Simulation summary

Li10Zn4O9 (P42/nmc), +0.5% biaxial strain in the (001) plane
functional: rigid-ion Morse (force field)
energy difference ΔE with respect to the unstrained lattice: 0.156 meV atom⁻¹
mean biaxial stress (tension positive): 0.581 GPa

Pt3O4 (Pm-3n), -1.5% uniaxial strain along [001], other dimensions held
functional: SG4
energy difference ΔE with respect to the unstrained lattice: 3.352 meV atom⁻¹
axial stress under uniaxial loading (tensile positive): -5.369 GPa

Nb6AlGaC2 (Amm2), +3% biaxial strain in the (010) plane
functional: PBEsol
energy difference ΔE with respect to the unstrained lattice: 20.94 meV atom⁻¹
mean biaxial stress (tension positive): 7.054 GPa

hexagonal SnAl₃IrY₃Ge (P6̄, No. 174), under uniaxial strain of +1.5% in the [112̄0] direction
functional: MACE-MPA-0 (machine-learned potential)
energy difference ΔE with respect to the unstrained lattice: 1.278 meV atom⁻¹
axial stress under uniaxial loading (tensile positive): 1.293 GPa

CdSn5Te6 (C2/m), +2% biaxial strain in the (001) plane
functional: PBEsol
energy difference ΔE with respect to the unstrained lattice: 4.344 meV atom⁻¹
mean biaxial stress (tension positive): 1.147 GPa

rhombohedral Sr₂SiGeH₁₂ (R3̄m, No. 166), biaxial ε∥ = +2.4%, (0001) plane
functional: PBEsol
energy difference ΔE with respect to the unstrained lattice: 2.871 meV atom⁻¹
mean biaxial stress (tension positive): 2.098 GPa

monoclinic Co₃FeV₂ (C2, No. 5), +4.5% biaxial strain parallel to (001), zero out-of-plane strain
functional: PBEsol
remark: doubtful
energy difference ΔE with respect to the unstrained lattice: 66.56 meV atom⁻¹

BaMg2Si2O7 (C2/c), +4.5% biaxial strain in the (001) plane, other dimensions held
functional: PET-MAD-S 1.6 (machine-learned potential)
energy difference ΔE with respect to the unstrained lattice: 16.07 meV atom⁻¹
mean biaxial stress (tension positive): 2.805 GPa

wolframite-type TaScO₄ (P2/c, No. 13), under uniaxial strain of +2.4% in the [010] direction
functional: PBEsol
energy difference ΔE with respect to the unstrained lattice: 3.167 meV atom⁻¹
axial stress under uniaxial loading (tensile positive): 3.842 GPa

orthorhombic Sc₂GaN₃ (Cmcm, No. 63), biaxial ε∥ = +1.5%, (100) plane
functional: r2SCAN
energy difference ΔE with respect to the unstrained lattice: 4.352 meV atom⁻¹
mean biaxial stress (tension positive): 3.818 GPa

tetragonal K₃SeO₄F (I4/mcm, No. 140), +2.25% shear deformation between [100] and [001]
functional: PBEsol
energy difference ΔE with respect to the unstrained lattice: 0.615 meV atom⁻¹
shear stress: 0.519 GPa

orthorhombic Lu₄CO₃ (Cmmm, No. 65), biaxial ε∥ = -1.5%, (001) plane
functional: MACE-MPA-0 (machine-learned potential)
energy difference ΔE with respect to the unstrained lattice: 5.601 meV atom⁻¹
mean biaxial stress (tension positive): -4.731 GPa

trigonal Al₂Ga₂PAs₃ (P3m1, No. 156), +2% [0001] uniaxial strain, lateral dimensions fixed
functional: PET-OMAD-S (machine-learned potential)
energy difference ΔE with respect to the unstrained lattice: 3.945 meV atom⁻¹
axial stress under uniaxial loading (tensile positive): 2.800 GPa

ZnRhTe (F-43m), +1.2% biaxial strain in the (110) plane
functional: PET-OMAD-S (machine-learned potential)
energy difference ΔE with respect to the unstrained lattice: 1.540 meV atom⁻¹
mean biaxial stress (tension positive): 1.023 GPa

sigma-Ta2Al (P42/mnm), +3.6% biaxial strain in the (110) plane, other dimensions held
functional: EAM (force field)
energy difference ΔE with respect to the unstrained lattice: 48.36 meV atom⁻¹
mean biaxial stress (tension positive): 11.30 GPa

monoclinic BiCuO₂ (P2₁/m, No. 11), biaxial ε∥ = -2.25%, (001) plane
functional: PBEsol
energy difference ΔE with respect to the unstrained lattice: 4.955 meV atom⁻¹
mean biaxial stress (tension positive): -2.019 GPa

tetragonal Ni₄Mn₂NbTa (P4/mmm, No. 123), under uniaxial strain of +1% in the [001] direction
functional: MACE-MPA-0 (machine-learned potential)
energy difference ΔE with respect to the unstrained lattice: 0.671 meV atom⁻¹
axial stress under uniaxial loading (tensile positive): 1.654 GPa

rhombohedral Ga₄HgAs₄Se (R3m, No. 160), under uniaxial strain of +2.4% in the [11̄00] direction
functional: r2SCAN
energy difference ΔE with respect to the unstrained lattice: 4.106 meV atom⁻¹
axial stress under uniaxial loading (tensile positive): 2.357 GPa

tetragonal InPt₂Y₂ (P4/mbm, No. 127), +3% biaxial strain parallel to (001), zero out-of-plane strain
functional: r2SCAN
energy difference ΔE with respect to the unstrained lattice: 27.52 meV atom⁻¹
mean biaxial stress (tension positive): 6.258 GPa

monoclinic PdTa₂S₆ (C2/m, No. 12), biaxial ε∥ = +1.5%, (001) plane
functional: r²SCAN+D3(BJ)
energy difference ΔE with respect to the unstrained lattice: 3.288 meV atom⁻¹
mean biaxial stress (tension positive): 1.852 GPa

monoclinic PtSn₂TaS₈ (P2/m, No. 10), biaxial ε∥ = +0.5%, (001) plane
functional: rev-vdW-DF2
energy difference ΔE with respect to the unstrained lattice: 0.482 meV atom⁻¹
mean biaxial stress (tension positive): 0.741 GPa

Sc3In2N5 (Immm), +1.5% biaxial strain in the (100) plane
functional: PBEsol
energy difference ΔE with respect to the unstrained lattice: 6.827 meV atom⁻¹
mean biaxial stress (tension positive): 6.091 GPa

orthorhombic ZnCoSc (Imma, No. 74), biaxial ε∥ = +1%, (100) plane
functional: SevenNet-0 (machine-learned potential)
energy difference ΔE with respect to the unstrained lattice: 1.287 meV atom⁻¹
mean biaxial stress (tension positive): 1.377 GPa

tetragonal AlNi₁₂P₃ (P4/mmm, No. 123), +1.6% biaxial strain parallel to (100), zero out-of-plane strain
functional: PET-MAD-S 1.6 (machine-learned potential)
energy difference ΔE with respect to the unstrained lattice: 7.470 meV atom⁻¹
mean biaxial stress (tension positive): 6.858 GPa

trigonal Sn₃S₃Se₂Te (P3m1, No. 156), biaxial ε∥ = -1.6%, (0001) plane
functional: rev-vdW-DF2
energy difference ΔE with respect to the unstrained lattice: 5.142 meV atom⁻¹
mean biaxial stress (tension positive): -1.888 GPa

tetragonal GaMn₆Ge (P4/mmm, No. 123), biaxial ε∥ = +1%, (100) plane
functional: HSEsol
remark: doubtful
energy difference ΔE with respect to the unstrained lattice: 1.324 meV atom⁻¹
mean biaxial stress (tension positive): 1.322 GPa

orthorhombic SnMoV₂ (Ama2, No. 40), biaxial ε∥ = +1.5%, (010) plane
functional: r2SCAN
energy difference ΔE with respect to the unstrained lattice: 6.238 meV atom⁻¹
mean biaxial stress (tension positive): 4.306 GPa

tetragonal CoCeSb₂ (P4/nmm, No. 129), biaxial ε∥ = +1.6%, (110) plane
functional: PET-OMat-S (machine-learned potential)
energy difference ΔE with respect to the unstrained lattice: 5.252 meV atom⁻¹
mean biaxial stress (tension positive): 2.201 GPa

Fe3Al (Fm-3m), -1% biaxial strain in the (111) plane
functional: PET-OMat-S (machine-learned potential)
energy difference ΔE with respect to the unstrained lattice: 2.417 meV atom⁻¹
mean biaxial stress (tension positive): -3.350 GPa

orthorhombic Al₃Fe₅ (Cmmm, No. 65), under uniaxial strain of -0.75% in the [001] direction
functional: MEAM (force field)
energy difference ΔE with respect to the unstrained lattice: 0.377 meV atom⁻¹
axial stress under uniaxial loading (tensile positive): -1.309 GPa

tetragonal GaNi₂Ti (P4/mmm, No. 123), biaxial ε∥ = +1.6%, (001) plane
functional: PET-OMat-S (machine-learned potential)
energy difference ΔE with respect to the unstrained lattice: 2.879 meV atom⁻¹
mean biaxial stress (tension positive): 2.229 GPa

rock-salt ZnO (Fm-3m), +1.5% uniaxial strain along [001], other dimensions held
functional: PBEsol
energy difference ΔE with respect to the unstrained lattice: 0.938 meV atom⁻¹
axial stress under uniaxial loading (tensile positive): 3.540 GPa